DFT results

compound  space group  theory  result
tetragonal LiTlSe2  I-42d, No. 122  r²SCAN+rVV10  calculated band gap E_g 1.18 eV
trigonal Hf2N2S  P-3m1, No. 164  r2SCAN  volume per atom 14.2 Å^3/atom